1. ScSbO4 (P2_1/c, No. 14): r2SCAN, Reuss's bound at 300 K BR (300 K, r2SCAN) 186.6 GPa
2. ScWO4 (Cmmm): Boltzmann equation in r2SCAN+U relative contribution of phonon coherences to the lattice thermal conductivity at room temperature (BTE, r2SCAN+U) 1.63 %, mean fractional linewidth ⟨Γ/ω⟩ at room temperature from the r2SCAN+U phonon Boltzmann equation 1.62 %
3. Na3BSe3 (P21/c): HSE06 atomic volume 23.6 Å³ per atom
4. RbInSn3Ge2 (Cmc2_1, No. 36), temperature: 300: Boltzmann equation in PET-MAD, on a structure that the potential relaxed and DFT didn't (remark: without scattering by electrons) average κL at room temperature (MLIP, BTE) 3.19 W/m·K, highest principal lattice thermal conductivity at room temperature from the Peierls–Boltzmann equation with a machine-learned force field 3.78 W/m·K, lattice contribution to the thermal conductivity at room temperature, minimized over direction (Boltzmann equation, ML interatomic potential) 2.26 W/m·K, κL,max/κL,min at room temperature (MLIP, BTE) 1.67, isotopically pure mean κL at room temperature (MLIP, BTE) 3.24 W/m·K, MLIP lattice thermal conductivity in the a direction at room temperature from the phonon BTE 3.78 W/m·K
5. CaSn5 (P-3m1), (20-21) surface: r2SCAN E_vac − EF 3.85 eV
6. ZrSe2 (Fd-3m): r2SCAN+rVV10, without spin-orbit coupling, over all directions electron effective mass 0.28 m_e
7. Nb6NiAl (Pm-3): r2SCAN net magnetization 0.00 Bohr magnetons per atom
8. Pt2VO6 (C2/m), temperature: 300, grain: 50: Boltzmann equation in r2SCAN+U (remark: without scattering by spins) orientation-averaged phonon thermal conductivity at room temperature from r²SCAN+U Boltzmann transport calculations 8.37 W/m·K, κ_lat along the lowest-conductivity axis (T = 300 K, BTE, r²SCAN+U) 4.82 W/m·K, r2SCAN+U Boltzmann-transport phonon thermal conductivity anisotropy factor (highest/lowest direction) at room temperature 2.30, average lattice thermal conductivity at room temperature for a grain size of 50 nm (r2SCAN+U) 3.0 W/m·K
9. normal spinel magnesium aluminate, temperature: 300: Boltzmann equation in r2SCAN isotropic average of the lattice thermal conductivity tensor at room temperature (Boltzmann transport, r2SCAN meta-GGA) 35.80 W/m·K, r2SCAN phonon thermal conductivity κph in the direction of poorest heat conduction at room temperature 35.8 W/m·K, κL anisotropy (max/min) at room temperature from the r²SCAN phonon BTE 1.00, mean relative spectral width of the phonon modes at room temperature from Boltzmann transport theory at the r²SCAN level 0.77 %, ratio of coherence conductivity κc to total lattice thermal conductivity κL at room temperature (BTE with the r2SCAN functional) 3.38 % [experiment: thermal conductivity 0.15 W/(cm K), or 15 W/(m K) (spinel, single crystal, 298 K)]
10. HoNiZnSi2 (P4/nmm, No. 129): r2SCAN density ρ 7.37 g cm⁻³, N(EF) 0.26 per eV per atom
11. DyScSe3 (Pnma, No. 62): r2SCANh (remark: 4f moments left out) net magnetization 0.00 Bohr magnetons per atom
12. RaAl12O19 (P6_3mc, No. 186): HSE06 calculated energy band gap 6.55 eV
13. vanadium pentoxide (C2/m, No. 12): r2SCAN+rVV10 density ρ 3.46 g cm⁻³, formation energy ΔEcp relative to the most competing phases 49 meV per atom, E_coh 5.90 eV per atom [experiment: V2O5 (Pmmn): cohesive energy 5.6292 eV per atom (0 K); V2O5 (orthorhombic, Pmmn): density 3.35 g/cm³]
14. Cu4SiAsSe4 (I-4, No. 82): PBEsol net magnetization 0.00 Bohr magnetons per atom
15. scandium vanadate (I4_1/amd, No. 141), temperature: 300: Boltzmann equation in PET-MAD, on a structure that the potential relaxed and DFT didn't ratio of coherences' conductivity κC to total lattice thermal conductivity at room temperature (Boltzmann equation, machine-learned force field) 17.35 %, fraction of the scattering of heat-carrying phonons arising from four-phonon (4ph) processes at room temperature in a Boltzmann transport calculation with a machine learning interatomic potential (MLIP) 12.1 %, phonon mean free path at 50% cumulative lattice thermal conductivity at room temperature (BTE, machine-learning potential) 3.5 nm, MLIP lattice thermal conductivity in the a direction at room temperature from the phonon BTE 3.96 W/m·K, κL along b at room temperature (BTE, MLIP) 3.96 W/m·K, lattice thermal conductivity along the c axis at room temperature (BTE, MLIP) 4.41 W/m·K
16. ZrNb2Ge6 (C222, No. 21): r2SCAN atomic volume 16.8 Å³ per atom